| Formula | Case | Theory | Remark | min E$_{seg}$ vs. substitutional solute in bulk NiSi (E$_{seg}$ < 0: segregation favored) [eV] |
|---|---|---|---|---|
| NiSi (MnP-type), (011) twin boundary, Sn on Si site | 1 solute atom per 0.66 nm² | DFT (r2SCAN) | not checked against measurements | -0.15 |